* NaAuO<sub>2</sub> (No. 63): HSE theoretical minimum vertical gap between the valence and conduction bands 3.32 eV